Computed values

compound & space group & case & theory & result \\
\hline
ScSbSe & P4/nmm & - & GGA-PBEsol & density of states within about 0.2 eV of the Fermi level 0.403 states/eV per atom; Drude plasma energy (mean over directions) 5.168 eV; Drude plasma energy (in the basal plane) 6.224 eV; Drude plasma energy (along c) 1.626 eV; resistivity times mean free path, ρλ (mean over directions) 15.04 10⁻¹⁶ Ω m²; resistivity times mean free path, ρλ (in the basal plane) 10.53 10⁻¹⁶ Ω m² \\
SnPt$_{2}$Se$_{6}$ & P$\bar{3}$m1 & biaxially strained by +1.5% in the (0001) plane & r2SCAN+D3(BJ) & volume 22.9 Å³/atom \\